Simulation summary

According to HSEsol, MnP-type molybdenum monoarsenide (uniaxial [010] strain of +1.5%) has a volume per atom of 15.7 Å³/atom. According to DD-RSH-CAM, CaB2O3F2 (space group P31m) has a computed direct band gap of 11.35 eV.